First-principles data

low-density a-InGaZnO4 (ρ = 5.53 g/cm³), Ga atom (neighbours O at 1.87, 1.92, 1.96 and 2.01 Å; nearest metal Zn at 2.76 Å; 2.02 Å from the defect) with the most spin in its sphere at an O vacancy with one H 2.6 Å away (charge 0; as H on metal; the missing O was bonded to 1 Ga and 3 Zn; the metals nearest to the vacant site are Ga at 2.0 Å, Zn at 2.3 Å, Zn at 2.6 Å, Zn at 2.8 Å and Zn at 3.3 Å)
functional: LAK on r2SCAN geometries
remark: not checked against measurements; a learned potential made the glass; the structure isn't a minimum in HSE06; it may ionize in a larger cell; the isotropic part lacks core polarization; this form is never the stable one in HSE06
isotropic ⁶⁹Ga hyperfine coupling: 1439 MHz
principal ⁶⁹Ga hyperfine value (smallest in size): 1396 MHz
principal ⁶⁹Ga hyperfine value (middle in size): 1399 MHz
principal ⁶⁹Ga hyperfine value (largest in size): 1523 MHz

a-Ga2O3, Ga atom (neighbours O at 1.83 and 1.91 Å; H at 1.56 Å; nearest metal Ga at 2.70 Å; 1.12 Å from the defect) at an O vacancy with one H 2.1 Å away (charge 0; as H on metal; the missing O was bonded to 3 Ga; the metals nearest to the vacant site are Ga at 1.1 Å, Ga at 1.8 Å, Ga at 3.0 Å, Ga at 3.5 Å and Ga at 3.7 Å)
functional: r2SCAN
remark: not checked against measurements; a learned potential made the glass; this method's Ga and In couplings were 30 to 70% too small in two measured radicals; the isotropic part lacks core polarization; this form is never the stable one in HSE06
isotropic ⁶⁹Ga hyperfine coupling: 76.0 MHz
principal ⁶⁹Ga hyperfine value (smallest in size): 1.0 MHz
principal ⁶⁹Ga hyperfine value (middle in size): -2.0 MHz
principal ⁶⁹Ga hyperfine value (largest in size): 229 MHz